Calculated properties

| Crystal | Symmetry | System | Functional | Remark | Result |
|---|---|---|---|---|---|
| rhombohedral TaTiCo₃Cu | #160 | +2.4% [0001] uniaxial strain, lateral dimensions fixed | r2SCAN+SOC | - | density of electronic states g(E) within roughly 0.2 eV on either side of the Fermi level 1.252 states/eV per atom; strain energy Es 8.635 meV atom⁻¹; uniaxial stress (+ tensile, − compressive) 8.764 GPa |
| rutile VO₂ | - | [110] axis strained uniaxially by +0.75% | PBEsol | - | density of electronic states g(E) within roughly 0.2 eV on either side of the Fermi level 0.510 states/eV per atom; DOS spin polarization near EF 81.13 %; largest on-site spin moment 0.803 Bohr magnetons; strain energy Es 0.766 meV atom⁻¹; uniaxial stress (+ tensile, − compressive) 3.446 GPa |
| tetragonal Ti₂CrIr₂NiIn₂ | #115 | - | BEEF-vdW | - | density of electronic states g(E) within roughly 0.2 eV on either side of the Fermi level 0.593 states/eV per atom; DOS spin polarization near EF -25.21 %; largest on-site spin moment 2.033 Bohr magnetons |
| trigonal V₃Se₂Te₄ | #156 | NSP calculation | MGGAC | - | density of electronic states g(E) within roughly 0.2 eV on either side of the Fermi level 1.135 states/eV per atom |
| hexagonal TiC | #187 | in the WC lattice | PBEsol+SOC | - | density of electronic states g(E) within roughly 0.2 eV on either side of the Fermi level 0.223 states/eV per atom |
| triclinic MoCo₃SiGe₃ | #1 | external pressure of 7.5 GPa | vdW-DF-C09 | - | density of electronic states g(E) within roughly 0.2 eV on either side of the Fermi level 0.791 states/eV per atom |
| tetragonal LuNiGa₅ | #123 | (001) in-plane biaxial strain of +4.5% | LDA | - | density of electronic states g(E) within roughly 0.2 eV on either side of the Fermi level 0.405 states/eV per atom |
| WMo2Te6 | C2/m | +2.4% biaxial strain in the (001) plane, other dimensions held | HISS | doubtful: the average over energy may be far from the value at the Fermi level itself, and can even change the other way | density of electronic states g(E) within roughly 0.2 eV on either side of the Fermi level 0.476 states/eV per atom |